Simulation summary

[DFT (r2SCAN)] wurtz-stannite Cu2MnSiSe4: calculated bandgap = 1.29 eV
[DFT (r2SCAN)] Eu2Mg3H10 in C2/m: calculated bandgap = 0.63 eV
[r²SCAN+rVV10] BaY2S4 (barium yttrium sulfide) in #62: calculated bandgap = 2.09 eV
[r²SCAN+rVV10] K4Ru2OCl10 in I4/mmm: calculated bandgap = 0.75 eV